Calculated properties

compound, system, functional, remark, result
amorphous In-Ga-Zn oxide (In:Ga:Zn = 2:1:3), nearest metal to an H on metal at an O vacancy holding two H (charge 0), LAK on r2SCAN geometries, such values missed their lab check; a learned potential made the glass, mean absolute ⁶⁷Zn NQCC (C_Q) across 6 sites where that atom is Zn 28.4 MHz; lowest absolute value of C_Q(⁶⁷Zn) across 6 Zn-occupied sites 10.5 MHz; greatest magnitude of C_Q = e²qQ/h for ⁶⁷Zn among 6 sites where the species is Zn 58.6 MHz; spread (1 s.d.) in the absolute value of the nuclear quadrupole coupling constant C_Q of ⁶⁷Zn among 6 sites where the atom is zinc 16.1 MHz
amorphous In-Ga-Zn oxide (In:Ga:Zn = 3:2:1), metal atom (of those within 4 Å) whose 1s level changes most at an O vacancy (charge +2), LAK on r2SCAN geometries, such values missed their lab check; a learned potential made the glass; most sites include a lasting rearrangement of the glass, mean absolute ⁶⁷Zn NQCC (C_Q) across 9 sites where that atom is Zn 40.3 MHz; lowest absolute value of C_Q(⁶⁷Zn) across 9 Zn-occupied sites 19.7 MHz; greatest magnitude of C_Q = e²qQ/h for ⁶⁷Zn among 9 sites where the species is Zn 50.2 MHz; spread (1 s.d.) in the absolute value of the nuclear quadrupole coupling constant C_Q of ⁶⁷Zn among 9 sites where the atom is zinc 11.9 MHz; site-averaged ⁶⁷Zn quadrupolar coupling magnitude abs(C_Q) over 4 sites bonded to 3 O 48.5 MHz; site-averaged ⁶⁷Zn quadrupolar coupling magnitude abs(C_Q) over 4 sites bonded to 4 O 37.2 MHz
amorphous InGaZnO4 of low density (5.24 g/cm³), metal atom (of those within 4 Å) whose 1s level changes most at an O vacancy (charge +2), DFT (r2SCAN), such values missed their lab check; a learned potential made the glass; some sites aren't minima in HSE06; most sites include a lasting rearrangement of the glass, mean absolute ⁶⁷Zn NQCC (C_Q) across 21 sites where that atom is Zn 41.0 MHz; lowest absolute value of C_Q(⁶⁷Zn) across 21 Zn-occupied sites 13.3 MHz; greatest magnitude of C_Q = e²qQ/h for ⁶⁷Zn among 21 sites where the species is Zn 57.5 MHz; spread (1 s.d.) in the absolute value of the nuclear quadrupole coupling constant C_Q of ⁶⁷Zn among 21 sites where the atom is zinc 14.2 MHz; site-averaged ⁶⁷Zn quadrupolar coupling magnitude abs(C_Q) over 12 sites bonded to 3 O 51.2 MHz
a-In–Ga–Zn–O with cation ratio In:Ga:Zn = 2:1:1, metal atom (of those within 4 Å) whose 1s level changes most at an O vacancy (charge +2), HSE06 on r2SCAN geometries, such values missed their lab check; a learned potential made the glass; some sites aren't minima in HSE06; most sites include a lasting rearrangement of the glass, mean absolute ⁶⁷Zn NQCC (C_Q) across 12 sites where that atom is Zn 33.7 MHz; lowest absolute value of C_Q(⁶⁷Zn) across 12 Zn-occupied sites 17.8 MHz; greatest magnitude of C_Q = e²qQ/h for ⁶⁷Zn among 12 sites where the species is Zn 60.6 MHz; spread (1 s.d.) in the absolute value of the nuclear quadrupole coupling constant C_Q of ⁶⁷Zn among 12 sites where the atom is zinc 14.0 MHz; site-averaged ⁶⁷Zn quadrupolar coupling magnitude abs(C_Q) over 3 sites bonded to 3 O 54.1 MHz; site-averaged ⁶⁷Zn quadrupolar coupling magnitude abs(C_Q) over 8 sites bonded to 4 O 27.7 MHz
amorphous In-Ga-Zn oxide (In:Ga:Zn = 3:1:2), metal atom (of those within 4 Å) whose 1s level changes most at interstitial H (charge +1), HSE06 on r2SCAN geometries, such values missed their lab check; a learned potential made the glass; some sites include a lasting rearrangement of the glass, mean absolute ⁶⁷Zn NQCC (C_Q) across 11 sites where that atom is Zn 22.5 MHz; lowest absolute value of C_Q(⁶⁷Zn) across 11 Zn-occupied sites 8.0 MHz; greatest magnitude of C_Q = e²qQ/h for ⁶⁷Zn among 11 sites where the species is Zn 27.8 MHz; spread (1 s.d.) in the absolute value of the nuclear quadrupole coupling constant C_Q of ⁶⁷Zn among 11 sites where the atom is zinc 5.9 MHz; site-averaged ⁶⁷Zn quadrupolar coupling magnitude abs(C_Q) over 7 sites bonded to 4 O 24.6 MHz; site-averaged ⁶⁷Zn quadrupolar coupling magnitude abs(C_Q) over 4 sites bonded to 5 O 18.9 MHz
amorphous oxide of Ga and Zn in the atomic ratio 2:1, nearest metal to an H on metal at interstitial H (charge -1), DFT (r2SCAN), such values missed their lab check; a learned potential made the glass; some sites include a lasting rearrangement of the glass; most sites probably have a lower form, mean absolute ⁶⁷Zn NQCC (C_Q) across 8 sites where that atom is Zn 22.3 MHz; lowest absolute value of C_Q(⁶⁷Zn) across 8 Zn-occupied sites 12.0 MHz; greatest magnitude of C_Q = e²qQ/h for ⁶⁷Zn among 8 sites where the species is Zn 56.6 MHz; spread (1 s.d.) in the absolute value of the nuclear quadrupole coupling constant C_Q of ⁶⁷Zn among 8 sites where the atom is zinc 14.6 MHz; absolute ⁷¹Ga C_Q (mean of 24 sites where that metal is Ga) 21.0 MHz; lowest absolute value of e²qQ/h (C_Q) for ⁷¹Ga among 24 such sites occupied by gallium 9.8 MHz
a-In–Ga–Zn–O with cation ratio In:Ga:Zn = 1:1:4, metal atom (of those within 4 Å) whose 1s level changes most at an O vacancy (charge +2), DFT (r2SCAN), such values missed their lab check; a learned potential made the glass; some sites include a lasting rearrangement of the glass, mean absolute ⁶⁷Zn NQCC (C_Q) across 17 sites where that atom is Zn 46.2 MHz; lowest absolute value of C_Q(⁶⁷Zn) across 17 Zn-occupied sites 19.0 MHz; greatest magnitude of C_Q = e²qQ/h for ⁶⁷Zn among 17 sites where the species is Zn 55.3 MHz; spread (1 s.d.) in the absolute value of the nuclear quadrupole coupling constant C_Q of ⁶⁷Zn among 17 sites where the atom is zinc 10.5 MHz; site-averaged ⁶⁷Zn quadrupolar coupling magnitude abs(C_Q) over 13 sites bonded to 3 O 50.6 MHz